Ca₄Ni₄Pb [#12] / DFT-PBEsol / formation energy: -0.18 eV/atom
Co₄Cu [#87] / DFT (LDA) (remark: doubtful: it includes the strain energy of another functional's geometry) / formation energy: 0.12 eV/atom
Ru₂Co₂Cu [#107] / PET-OMat-S (machine-learned potential) / bulk modulus: 198 GPa
SnH₈ [#119], P = 1 GPa / DD-RSH-CAM / calculated smallest direct gap: 8.603 eV
Nb₂Ir₃Ru₃ [#164] / DFT-HSE06 / calculated band gap: 0.00 eV
ZrTaN₂ [#51] / DFT-HSE06 / density of states within about 0.2 eV of the Fermi level: 0.290 states/eV per atom / shear modulus (Hill average): 180.5 GPa / Young's modulus (Hill average): 454.8 GPa / Poisson's ratio (Hill average): 0.260 / longitudinal speed of sound in a polycrystal: 7.040 km/s / transverse speed of sound in a polycrystal: 4.011 km/s
BaAgCrTe3 [P21/m], spins ferromagnetic / DFT-PBEsol / shear modulus (Hill average): 20.75 GPa / Young's modulus (Hill average): 53.25 GPa / largest spin moment on one atom: 3.092 μB / Poisson's ratio (Hill average): 0.283 / longitudinal speed of sound in a polycrystal: 3.163 km/s / transverse speed of sound in a polycrystal: 1.740 km/s
MnNi₂Li [#225] / WC / mean Fermi velocity: 2.793 10⁵ m/s / spin polarisation near the Fermi level: 19.57 % / largest spin moment on one atom: 2.956 μB
ramsdellite TiO2 [Pnma], -2.4% uniaxial strain along [001] / DFT-r2SCAN (remark: doubtful: the cell may not be fully relaxed) / energy relative to the unstrained cell: 1.708 meV/atom / uniaxial stress, positive in tension: -1.494 GPa
Co3Zn [R-3m] / PET-OMat-S (machine-learned potential) / elastic constant C44: 55.93 GPa / Poisson's ratio (Hill average): 0.305 / longitudinal speed of sound in a polycrystal: 5.234 km/s / transverse speed of sound in a polycrystal: 2.773 km/s / elastic Debye temperature: 408.4 K
AlB2-type CrB₂ / DFT-PBEsol (remark: doubtful) / lattice constant c: 2.931 Å [observed: c = 3.066 Å (AlB2 type)]
C₂₀H₁₂N₄S₄ [#15], P = 1 GPa / PET-OMat-S+D3(BJ) (machine-learned potential) (remark: without LO-TO splitting) / highest zone-center phonon: 3192 cm-1
YbAg2P2 [P-3m1] / DFT-PBEsol / volume: 18.7 Å³/atom
CdZn₇O₈ [#156] / DFT-HSE06 / lattice constant a: 3.291 Å / lattice constant c: 21.40 Å / density: 5.775 g/cm³ / mean distance to the nearest neighbour: 1.993 Å
MgCd2Sn2S5 [R-3m], on the lattice of MgCd2Sn2Se5 / DFT-r2SCAN / mean distance to the nearest neighbour: 2.872 Å / mean distance from the S site to its 6 nearest neighbours: 2.895 Å
K₃NbSe₂Te₂ [#42] / PBEsol+D3(BJ) / electron effective mass: 0.91 m_e
KNp₂S₆ [#71] / DFT-HSE06 / calculated band gap: 0.00 eV
Sr₂IrH₅ [#107] / DFT-PBEsol / elastic constant C13: 24.74 GPa / elastic constant C33: 93.85 GPa / elastic constant C44: 26.65 GPa / Poisson's ratio (Hill average): 0.239 / longitudinal speed of sound in a polycrystal: 3.864 km/s / transverse speed of sound in a polycrystal: 2.263 km/s
LuCuHgAs2 [P3m1] / PET-MAD-S 1.6 (machine-learned potential) (remark: without LO-TO splitting) / highest zone-center phonon: 202 cm-1
TiCu₃ [#225] / AM05 / density of states within about 0.2 eV of the Fermi level: 0.755 states/eV per atom / mean Fermi velocity: 3.256 10⁵ m/s
KMnOSe [#129] / DFT-r2SCAN (remark: not the ground state) / formation energy: -1.03 eV/atom
Zr3Pt4As4 [I-42m] / r2SCAN+D3(BJ) / calculated smallest direct gap: 0.634 eV
C4O2S4 [P21/c], at 1.5 GPa / HISS / electron effective mass: 1.99 m_e
VCo₃ [#194], -3% (101̄0) biaxial strain, out-of-plane dimension fixed / DFT-r2SCAN / mean distance to the nearest neighbour: 2.368 Å / shortest distance from V to its first shell of neighbours: 2.367 Å / longest distance from V to its first shell of neighbours: 2.445 Å
tetragonal CHN, P = 0.5 GPa / DFT (LDA) / calculated smallest direct gap: 5.912 eV
Al₃B₃Sb₄As₂ [#156] / DFT-PBEsol / elastic constant C33: 177.4 GPa / elastic constant C44: 29.17 GPa / Poisson's ratio (Hill average): 0.276 / Vickers hardness (empirical estimate): 5.769 GPa / longitudinal speed of sound in a polycrystal: 5.049 km/s / transverse speed of sound in a polycrystal: 2.810 km/s
Ta₂MoS₄Se₂ [#187], biaxially strained by -1.5% in the (0001) plane / rev-vdW-DF2 / density of states within about 0.2 eV of the Fermi level: 0.587 states/eV per atom / energy relative to the unstrained cell: 7.195 meV/atom / mean in-plane stress, positive in tension: -3.696 GPa
C₇H₁₃ClN₂O₅ [#14] / HSE06+D3(BJ) / calculated band gap: 6.16 eV
MgSnSb₂O₈ [#12] / DFT-r2SCAN (remark: doubtful) / hole mass (harmonic mean over directions): 1.465 m_e
BaMgAu₂Zn [#5] / BEEF-vdW (remark: doubtful: it includes the strain energy of another functional's geometry) / formation energy: -0.56 eV/atom
InAl3As4 [Amm2] / DFT-HSE06 / density: 4.260 g/cm³ / mean distance to the nearest neighbour: 2.476 Å
Al2GeO2 [I4/mmm] / DFT-PBEsol / volume: 13.4 Å³/atom